DFT results

formula & space group & system & method & result \\
\hline
ordered Cd$_{0.2}$Hg$_{0.2}$Zn$_{0.6}$S & R3m, rhombohedral & - & DFT-PBE & conduction-band effective mass 0.14 m₀ \\
ZnGa$_{2}$S$_{4}$ & - & Al replacing Zn ($\mathrm{Al_{Zn}}$) in a sheet, 1 out of 4 & MACE-MPA-0 (machine-learned potential) & ΔE$_{sub}$ -1.66 eV \\